Calculated properties

DFT (PBEsol) gives the (10-10) surface plane of BaCa2F6 [P-3m1] (3.5 Å thick film) a calculated smallest direct gap of 5.958 eV.

DFT (PBEsol) gives the (100) surface plane of Cd3Hg2Te5 [I-4m2] (4.6 Å thick film) a surface energy of 0.20 J/m².

DFT (PBE) predicts that Fe on the Ti site (Fe_Ti) in Li2TiF6 [P42/mnm] (1/4 substitution) has a substitution energy of 7.55 eV.

optB86b-vdW predicts that the (100) surface plane of SiC [Ama2] (5.7 Å thick film) has a density of states within about 0.2 eV of the Fermi level of 0.345 states/eV per atom.

DFT (PBE) gives the (10-11) surface of GeSb2Se4 [R-3m] (10.6 Å film) (remark: doubtful) a density of states within about 0.2 eV of the Fermi level of 0.415 states/eV per atom.

PET-OMAD-S (machine-learned potential) gives the (100) surface of Hf5C2N3 [R-3m] (8.3 Å film) a surface energy of 3.70 J/m².

DFT (PBE) gives SiGeN2O [Cc] a highest zone-centre vibration of the computed cell of 951.9 cm⁻¹ and an energy of mixing from Ge2N2O and Si2N2O in the Imm2 structure of 6.455 meV/atom.

DFT (PBEsol) gives the (010) surface of InSn [C2/m] (10.2 Å film) a surface energy of 0.49 J/m².

DFT (PBE) gives the (001) surface of Ti3CN2 [Immm] (9.1 Å film) a work function of 3.04 eV.

DFT (PBE) predicts that TiPtSi [F-43m] has a volume of 17.1 Å³ per atom.

DFT (PBEsol) gives the neutral F interstitial (F_i) in CsRbNi2Cl6 [P-6m2] (periodic cell with 30 atoms) a calculated widest gap near the Fermi level of 0.303 eV and a calculated gap between filled and empty levels of 0.072 eV.

DFT (PBEsol) gives In on the Ag site (In_Ag) in AgLi5AlSn [R3m] (1/4 substitution) a substitution energy of -0.11 eV.